[LDA] S1 Sn3 Te7 Zr1 (space group Pm, no. 6) (remark: doubtful: it includes the strain energy of another functional's geometry): enthalpy of mixing ΔH_mix from the P2/m end members ZrSn3S8 and ZrSn3Te8 = 8.975 meV atom⁻¹